First-principles data

With r²SCAN+rVV10 with HSE06 band edges, we obtain for a MgS(100)/Ca₂ZnN₂(001) junction, lattice match 2 a band offset VBM(MgS) − VBM(Ca₂ZnN₂) of -2.29 eV and a band offset CBM(MgS) − CBM(Ca₂ZnN₂) of -0.0514 eV.

With r2SCAN, we obtain for Ti₂Ni₈IrPtAl₄ (Pmmm) a magnetic moment per atom of 0.0 μB per atom.

With r2SCAN, we obtain for Ti6AuIn (Pm-3) a density of 7.24 g/cc, a signed distance to the hull of all other phases (positive above) of 15 meV per atom, a cohesive energy of 4.52 eV per atom and a DOS at the Fermi level of 0.93 per eV per atom.

With r2SCAN, we obtain for RbC₉ (C2/m) an energy released on reaction with solid magnesium of 0.00 eV per Mg atom and a first-step magnesium uptake by weight of starting material of 0.0 %.

Calculations on a Ca(110)/tetragonal MoO₂(101) junction with r²SCAN+rVV10 yield an interface separation energy of 3.57 J/m2 and a minimum atom–atom distance between film and substrate of 2.09 Å.

Calculations on FeB-type HfSi (Pnma) (partner: Al(001)) with r2SCAN yield a work of adhesion Wad on Al(001) (r2SCAN) of 1.86 J/m2, a Wad/W_coh with Al(001) (r2SCAN) of 0.87 and a γ_int with Al(001) (r2SCAN) of 0.79 J/m2.

With r²SCAN+rVV10, we obtain for monolayer PtTe₂ supported on Hf(101̄0) (remark: the sheet didn't stay whole) an unrelaxed W_sep of 3.51 J/m2, an equilibrium interlayer distance deq of 1.77 Å, a contact work function of 3.87 eV and a change in E_vac after adding the 2D layer of 0.908 eV.

With r2SCAN, we obtain for a (102)-oriented Er₂MgIr₃ surface (P4/mmm) a γ_surf of 1.8 J/m2.

With r2SCAN, we obtain for the amorphous SiO₂/HfO₂ interface modified by an oxide layer of 50 at.% Ge and 50 at.% Ho on a cation basis (remark: a learned potential made the glass) a threshold voltage shift ΔVth of -0.225 V, a thickness increment Δt of 2.60 Å and an energy per cation relative to the crystalline oxide of 0.129 eV.

With r²SCAN+rVV10, we obtain for Im-3m W(110) on R32 Ni3Se2(10-11), fit 2 an interface separation energy of 2.95 J/m2, a minimum atom–atom distance between film and substrate of 2.45 Å and a work function difference (W minus Ni₃Se₂) of 0.211 eV.

Calculations on a MoO₃(100)/cubic CsPbBr₃(100) junction with r²SCAN+rVV10 yield an interface separation energy of 0.290 J/m2, a minimum atom–atom distance between film and substrate of 3.07 Å and an interface dipole (ID) of 2.46 eV.

Calculations on Fm-3m MgS(100) on Pca21 ZrO2(100) with r²SCAN+rVV10 yield an interface separation energy of 1.65 J/m2, a minimum atom–atom distance between film and substrate of 1.96 Å and an interface dipole (ID) of -0.714 eV.

With r²SCAN+rVV10, we obtain for a Mg(0001)/VH₂(111) junction an interface separation energy of 1.40 J/m2, a minimum atom–atom distance between film and substrate of 1.95 Å and a work function difference (Mg minus VH₂) of -0.711 eV.

Calculations on P-3m1 SiTe2(10-10) on Fm-3m LiH(100) with r²SCAN+rVV10 with HSE06 band edges (remark: this method failed a lab check: a barrier's change between two metals on one substrate) yield an n-type SBH of 2.98 eV and a p-type SBH of 0.982 eV.

Calculations on a bilayer of NbCoTe₂ with r²SCAN+rVV10 yield a normal traction–separation stiffness of 54.6 GPa/nm, a shear stiffness of 13.3 GPa/nm and an interlayer gap measured between outermost atom centers of 2.74 Å.

With r²SCAN+rVV10, we obtain for a Ta₃Al₂C(100)/CdAs₂O₆(101̄0) junction (remark: this method failed a lab check: work of separation) an interface separation energy of 4.19 J/m2.

With r2SCAN, we obtain for a (510)-oriented In₄GaN₅ surface (Cmc2₁) a γ_surf of 1.5 J/m2.

With r²SCAN with HSE06 band edges, we obtain for a Cu/BP(001) Schottky junction (remark: this method failed a lab check: a barrier's change between two contacts on one III–V crystal; this method failed a lab check: a barrier's change between two nitrides or other such compounds on Si or Ge) an n-type SBH of 1.17 eV and a p-type SBH of 0.780 eV.

Calculations on a NbIr₃(100) contact on ZnTe(100) with r²SCAN+rVV10 with HSE06 band edges (remark: this method failed a lab check: a barrier's change between two metals on one substrate) yield an n-type SBH of 1.72 eV and a p-type SBH of 0.309 eV.

With r²SCAN+rVV10 with HSE06 band edges, we obtain for a ZnTe(110)/SrAs(101̄0) junction a band offset VBM(ZnTe) − VBM(SrAs) of -0.847 eV and a band offset CBM(ZnTe) − CBM(SrAs) of 0.616 eV.

With r2SCAN, we obtain for Fe₂Co₆H (Fm3̄m) a density of 8.56 g/cc, a signed distance to the hull of all other phases (positive above) of 119 meV per atom, a cohesive energy of 4.43 eV per atom and a DOS at the Fermi level of 0.65 per eV per atom.

With r2SCAN, we obtain for TiTa₂GeCN (P6₃mc) a magnetic moment per atom of 0.0 μB per atom.

Calculations on an AlF₃(011̄2)/SiO₂(001) (P4₁2₁2) junction with r²SCAN+rVV10 yield a minimum atom–atom distance between film and substrate of 1.67 Å.

Calculations on I4/mmm In(110) on F-43m GaN(110) with r²SCAN+rVV10 with HSE06 band edges (remark: this method failed a lab check: a barrier's change between two metals on one substrate) yield an n-type SBH of 0.888 eV and a p-type SBH of 2.12 eV.

With r²SCAN+rVV10, we obtain for orthorhombic MgGeN2 (Pna21) an atomic volume of 12 Å^3/atom.

With r²SCAN+rVV10, we obtain for an YB₆(110)/KMgF₃(100) junction (remark: this method failed a lab check: work of separation) an interface separation energy of 0.817 J/m2.

With r²SCAN+rVV10 with HSE06 band edges, we obtain for a Ca₂SiO₄(010)/hexagonal GaN(112̄0) junction a band offset VBM(Ca₂SiO₄) − VBM(GaN) of -0.995 eV and a band offset CBM(Ca₂SiO₄) − CBM(GaN) of 1.74 eV.

With r²SCAN+rVV10, we obtain for Im-3m Cs(110) on Fd-3m HfW2(110) an interface separation energy of 1.00 J/m2, a minimum atom–atom distance between film and substrate of 3.72 Å and a work function difference (Cs minus HfW₂) of -2.09 eV.

With r²SCAN+rVV10 with HSE06 band edges, we obtain for the 2D heterostructure HfSSe/PtSeTe (remark: unreliable, as it has next to no gap) a band offset CBM(HfSSe) − CBM(PtSeTe) of -0.964 eV.

With r²SCAN with HSE06 band edges, we obtain for a Sb/GaP(001) Schottky junction (remark: this method failed a lab check: a barrier's change between two contacts on one III–V crystal; this method failed a lab check: a barrier's change between two nitrides or other such compounds on Si or Ge) an n-type SBH of 1.35 eV and a p-type SBH of 0.887 eV.

Calculations on Lu2Zr2Cu2O (I4/mmm) with r2SCAN yield a first-step magnesium uptake by weight of starting material of 2.4 %.

Calculations on monolayer MoTe2 on HfN(100) with r²SCAN+rVV10 yield an unrelaxed W_sep of 1.56 J/m2, an equilibrium interlayer distance deq of 3.02 Å, a contact work function of 2.30 eV and a change in E_vac after adding the 2D layer of 1.93 eV.